Calculated properties

Formula, Symmetry, Method, Remark, E_f [eV per atom]
AuK₅O₂Te, P4/mmm, r2SCAN, -, -1.21
ZnCuBa₄, P4/mmm, r2SCAN, -, -0.05
CuCeOTe, P4/nmm, PBEsol, -, -1.76
TaSrO₂, C2/m, r2SCAN, -, -1.98
Y₂CaO₄, Cmcm, PBEsol, -, -3.41
BaAl2AgGe, I4mm, vdW-DF-C09, doubtful: it includes the strain energy of another functional's geometry, -0.44
Ag2PbSnCl6, R3, r2SCAN, -, -1.00
VAu₃Te₄, P4̄3m, HSE06, doubtful: two programs disagree under PBEsol, -0.24
ZnAg₂SiSe₃S, P1, PBEsol, -, -0.39
Lu₄N₂S₂Se, C2/m, optB88-vdW, doubtful: it includes the strain energy of another functional's geometry, -2.04
AgCuS, P63/mmc, LDA, -, -0.08
Sn₂Cu₂NiAg₃, Amm2, r2SCAN, -, 0.12
MgZnS2, R3m, LAK, doubtful: it includes the strain energy of another functional's geometry, -1.40
Ni₇Fe, Fm3̄m, SevenNet-0 (machine-learned potential), -, -0.01
PtRh₂Hf, P4/mmm, RPA@PBEsol, doubtful: it includes the strain energy of another functional's geometry, -0.92
Mg3Co2Ga, P4/mmm, LDA, doubtful: it includes the strain energy of another functional's geometry, 0.12